Simulation summary

When monoclinic Mg₃Zn₃GeO₈ in C2/m, no. 12 is calculated with r2SCAN, the largest normal-mode wavenumber at the simulation cell's Brillouin-zone center is 619.1 1/cm and the energy relative to the composition-weighted average of Mg₆GeO₈ and Zn₆GeO₈ in their Fm-3m forms is -2.240 meV/atom.
We ran PBEsol on rhombohedral ordered Ga₀.₆In₀.₄As₀.₈Sb₀.₂ in R3m, no. 160 and found that its atomic volume is 26 Å³ per atom.
We ran PBEsol on AlNbO4 in F-43m (on the lattice of AlVO4) and found that its calculated band gap is 5.3 eV.
We ran PET-OMAD-S (machine-learned potential) on InGa3As2Sb2 in Amm2 (at 4 GPa) (remark: without LO-TO splitting) and found that its highest Γ-point phonon frequency is 253 1/cm.
We ran PET-OMAD-S (machine-learned potential) on tetragonal Si₅C in I-4m2, no. 119 (pressurized to 10 GPa) and found that its atomic volume is 15 Å³ per atom.
When trigonal ordered Ti₁.₅Hf₀.₅AlC in P3m1, no. 156 is calculated with HSE06 (remark: without LO-TO splitting), the highest Γ-point phonon frequency is 655 1/cm.
We ran PET-OMat-S (machine-learned potential) on hexagonal NaCuS in P-6m2, no. 187 and found that its formation energy from the elements is -0.7 eV/atom.
We ran CHGNet 0.3.0 (machine-learned potential) on rhombohedral ordered Mg₀.₅Zn₀.₅S₀.₅Se₀.₅ in R3m, no. 160 (under biaxial strain of +3% in the (10-10) plane) and found that its atomic volume is 24 Å³ per atom.
When Sn3CuO4 in Amm2 is calculated with HSE06, the calculated band gap is 0.0 eV.
When InGa2AlP4 in R3m is calculated with HSE06, the calculated smallest direct gap is 1.896 eV.
When rhombohedral ordered MgS₀.₂Se₀.₂Te₀.₆ in R3m, no. 160 (uniaxial strain ε = -0.8% along [0001]) is calculated with PBEsol, the minimum optical phonon frequency ω_min at the Γ point (imaginary modes negative) is 25.61 1/cm, the average electronic part of the relative permittivity is 5.280, the mean long-wavelength refractive index is 2.298 and the Δn (ne − no) is -0.009.
We ran LDA on tetragonal Cu₃Sn in I4/mmm, no. 139 and found that its DOS within ~0.2 eV of EF is 0.245 states/eV per atom.
When trigonal NbHf₂SiC₄ in P3m1, no. 156 is calculated with TM (remark: doubtful: it includes the strain energy of another functional's geometry), the formation energy from the elements is -0.1 eV/atom.
When cubic KTO (uniaxial strain ε = +2% along [111]) is calculated with HSE06, the calculated band gap is 3.4 eV. Experiment gives unstrained KTaO3 (perovskite, Pm-3m) a band gap of 3.5 eV (approximate).
When K2SrGeCl6 in R3 is calculated with r2SCAN, the theoretical density is 2.444 g/cc, the average distance from each atom to its closest neighbor is 2.785 angstrom, the lattice constant a is 7.535 angstrom and the average of the 6 shortest interatomic distances from the K site is 3.194 angstrom.
We ran PBEsol on tetragonal HfSn₂SiO₈ in I-4m2, no. 119 and found that its CBM effective mass is 0.31 m0.